With LAK on r2SCAN geometries, we obtain for an O atom (bonded to 1 In, 2 Ga and 1 Zn at 1.89 to 2.24 Å) in amorphous InGaZnO4 of low density (5.53 g/cm³) (defect-free, quenched sample 8) (remark: such values missed their lab check; a learned potential made the glass) a ¹⁷O QCC (C_Q) of -3.18 MHz.